| compound | symmetry | system | method | remark | result |
|---|---|---|---|---|---|
| α-germanium(II) selenide | No. 62 | Co_Ge | HSE06 | this charge state isn't settled | nearest-neighbor Co-Se distance (charge state 0) 2.45 angstrom; magnitude of the Co displacement from its lattice site for defect charge 0 0.67 angstrom |
| single gas-phase pair of neutral S and Mo atoms | - | lowest-energy state found, zero impact parameter, as a function of c.m. collision energy | scalar-relativistic ωB97M-V | not checked against measurements | apsis of the collision at 1 eV 1.659 angstrom; apsis of the collision at 3 eV 1.598 angstrom; apsis of the collision at 10 eV 1.464 angstrom; apsis of the collision at 30 eV 1.277 angstrom; apsis of the collision at 100 eV 1.020 angstrom; apsis of the collision at 300 eV 0.784 angstrom |
| Mo(OH)Cl3* + H* -> MoCl3* + H2O* on Mo (110) | - | - | harmonic transition-state theory on optB88-vdW//rev-vdW-DF2 | the same calculation in rev-vdW-DF2 missed its lab check on barriers; only an estimate, as no saddle converged; further bonds break past the saddle | log10 of the forward reaction rate per site in s⁻¹ at unit coverages and 200 °C -6.6; log10 of the forward reaction rate per site in s⁻¹ at unit coverages and 300 °C -2.8; log10 of the forward reaction rate per site in s⁻¹ at unit coverages and 400 °C -0.1; log10(k_rev/s⁻¹) at 300 °C, per site at unit coverages 13.1 |
| the gas-phase dissociative electron attachment e⁻ + SiMe(NHMe) → SiMe⁻ + NHMe | - | - | PBE0-D3(BJ)//ωB97X-D3(BJ) | not checked against measurements | thermochemical threshold at 0 K 3.25 eV |
| amorphous In-Ga-Zn-O (In:Ga:Zn = 1:1:4) | - | O atom (bonded to 1 Ga and 2 Zn; 2.93 Å from the defect) at an O vacancy holding one H (charge +1; as H on metal; the missing O was bonded to 2 Ga and 1 Zn; nearest metals Zn at 1.9 Å, Ga at 1.9 Å, Ga at 1.9 Å, Ga at 3.2 Å and Ga at 3.4 Å) | r2SCAN | not checked against measurements; a learned potential made the glass; without the cell's charged background, about 0.2 eV higher per unit of positive charge; with the core hole its sign may differ | initial-state ΔBE(O 1s) vs. the O mean in the defect-free film -0.09 eV; O 1s binding energy shift without final-state effects, relative to the same atom in the absence of the defect 0.26 eV |
| non-crystalline Si3N4 with areal densities of 4.3 F and 4.3 NH per square nanometre | - | (cyclopentadienyl)tris(dimethylamido)hafnium adsorbed, supercell area of 1.16 nm² | transition-state theory on ωB97M-V//r²SCAN+rVV10 | not checked against measurements; one patch of a glass that a learned potential made; the adsorbed molecule has a nearly broken bond; the slab has a lower form | log10 of the molecular desorption rate constant in s⁻¹ at 150 °C 8.4; log10 of the molecular desorption rate constant in s⁻¹ at 250 °C 11.1; log10 of the molecular desorption rate constant in s⁻¹ at 350 °C 12.9 |
| gas-phase EI fragmentation CHFBr2 + e⁻ → [CHBr2]⁺ + F + 2e⁻ | - | - | PBE0-D3(BJ)//ωB97X-D3(BJ) | - | thermochemical threshold at 0 K 12.59 eV |
| Al2O3 | - | recoiling Al atom, corundum structure, bonded to 6 O, 190-atom cell at 0 K, kicked along [0.05 0.95 -1 -0.04], 38° from pointing at a bonded neighbour, on a line that passes 0.8 Å from the O atom 4.3 Å ahead, one trajectory after a recoil of 17.2 eV | HSE06 on r²SCAN geometries | not checked against measurements | E_stored (relaxed defect configuration) 5.82 eV |